Calculated properties

r2SCAN meta-GGA run on (010) Rb2LiAs surface (space group Cmcm), 20.5 Å film finished: ionization potential = 2.57 eV
WC run on SrBiNO5 (space group P1), neutral O vacancy (site 6 of 6), 32-atom cell, from the pure elements (remark: doubtful: it includes the strain energy of another functional's geometry) finished: formation energy = 1.37 eV
DFT (PBEsol) run on SrRh6Ge3Si (space group P-6m2), neutral Si interstitial, 33-atom cell finished: density of states within about 0.4 eV of the Fermi level = 0.377 states/eV per atom
DFT (PBEsol) run on Sc2Se, thin (100)-oriented layer, about 7 Å thick, with Ag for the outermost Sc finished: density of states within about 0.2 eV of the Fermi level = 0.641 states/eV per atom
r2SCAN+rVV10 run on (10-11) Ca4Au2Ge surface (space group R-3m), 8.6 Å film (remark: doubtful: it includes the strain energy of another functional's geometry) finished: surface energy = 0.83 J/m²
r2SCAN+rVV10 run on TiSi (space group Cmmm), (100) surface, 5.4 Å film finished: density of states within about 0.2 eV of the Fermi level = 0.767 states/eV per atom
r2SCAN meta-GGA run on (001) monoclinic NaSbS2 surface (space group C2/c), 11.3 Å film finished: ionization potential = 4.93 eV
r2SCAN meta-GGA run on Ca2IrO4 (space group Cmmm), neutral Ca interstitial, 28-atom cell, from the pure elements finished: formation energy = -3.89 eV